DFT results

Task: estimate the HSE06 result for monoclinic NaLiPb<sub>2</sub>S<sub>3</sub> [Cm] (remark: doubtful: the cell and its end members may not have kept one structure).
Answer: mixing energy relative to Na<sub>2</sub>Pb<sub>2</sub>S<sub>3</sub> and Li<sub>2</sub>Pb<sub>2</sub>S<sub>3</sub> in the C2/m structure 17.54 meV atom⁻¹